α-cristobalite SiO2(101) with 4.9 Q3 silanols per nm², etch step (*NH)3SiF + H2O(g) → (*NH)2SiF(OH) + *NH2 (H2O breaking the Si-N back bond; NH in place of three of the site's O neighbours), 1.63 nm² cell; r2SCAN+rVV10 (remark: not checked against measurements); adsorption energy before reaction (negative if bound) -0.73 eV; reaction energy (from the separated reactants to the product) -0.11 eV; reaction energy (from the separated reactants to the product, at the best site found) -0.57 eV